DFT results

| Compound | Space group | System | Functional | Remark | Result |
|---|---|---|---|---|---|
| In2GaAlN4 | P3m1 | P3m1 order with 10% unlike pairs | r2SCAN | doubtful: it includes the strain energy of another functional's geometry | energy relative to the P3m1 order with 20% unlike pairs -4.442 meV/atom |
| La₂Fe₂Zn₃Pb | No. 63 | - | PBE | - | volume 21.4 Å³ per atom |